Calculated properties

compound & space group & case & theory & result \\
\hline
NbZr2Al3N6 & P3m1 & - & r2SCAN & atomic volume 10 Å³ per atom \\
CoAgAl2 & P4/mmm & biaxially strained by -1% in the (001) plane & PBEsol & electronic density of states near the Fermi level (within about 0.2 eV) 0.356 states/eV per atom; degree of spin polarisation around EF 9.69 %; maximum spin magnetic moment on a single atom 0.467 Bohr magnetons; strain energy 0.846 meV per atom; average in-plane stress (tensile positive) -1.155 GPa \\
Li2FeV3O10 & Pm & - & PBE+U & atomic volume 13 Å³ per atom \\
InGaO3 & R32 & biaxially strained by -2.4% in the (0001) plane & PBE & average in-plane stress (tensile positive) -8.918 GPa \\